DFT results

Task: estimate the ωB97M-V/SMD//B3LYP-D4 result for the first transition state for Si–Ge bond cleavage in SiH2(GeH3)-GeH3 (SiGe cluster model) by HF in water (2 further explicit waters, etchant at 1 mol/L, associative path; at this point: Si-F forms and 2 H transfers).
Answer: WBI of the Si–Ge bond to the leaving group 0.69, net atomic charge of the silicon centre from intrinsic atomic orbitals 0.67 e, partial charge on the leaving germanium from intrinsic atomic orbital analysis -0.03 e and Si-F WBO (bond being formed) 0.37